First-principles data

Crystal	Symmetry	System	Functional	Result
PtAgCuNi	Pmmm, orthorhombic	same cell size and shape as PtAgCuAl	r2SCAN	average Fermi velocity 3.544 10⁵ m/s; spin polarization P close to the Fermi level -51.25 %; highest spin magnetic moment among all atomic sites 0.601 μB
SiGa	P63mc, hexagonal	-	PBE	V/N 22.3 Å3/atom
Ga3PAsSb	Cm, monoclinic	-	MACE-MPA-0 (machine-learned potential)	Hill shear modulus 33.07 GPa; Young's modulus (Voigt–Reuss–Hill average) 84.12 GPa
ordered YIn0.5Ga1.5N3	P31m, trigonal	biaxially strained by -3% in the (0001) plane, cell otherwise fixed	HSE06@PBE	calculated Eg (direct) 2.777 eV
Ga2Al5As7	C2, monoclinic	C2 ordering, 48% unlike pairs	mBJ	calculated VBM–CBM gap 2.19 eV
ordered In0.5Ga0.5P0.5Sb0.5	P3m1, trigonal	same cell size and shape as InGaAsSb	PBEsol	DOS within ~0.2 eV of EF 0.149 states/eV per atom; average Fermi velocity 3.197 10⁵ m/s
CdSbSnI	Pmmn, orthorhombic	at a pressure of 2 GPa	r2SCAN	DOS within ~0.2 eV of EF 0.338 states/eV per atom
TaW2Ti	Pmmm, orthorhombic	-	EAM (force field)	Hill shear modulus 95.95 GPa; Young's modulus (Voigt–Reuss–Hill average) 249.7 GPa; νH 0.301; longitudinal wave velocity of the polycrystalline aggregate 4.773 km s⁻¹; transverse elastic wave velocity in the polycrystal 2.546 km s⁻¹; elastic Debye temperature θD 331.1 K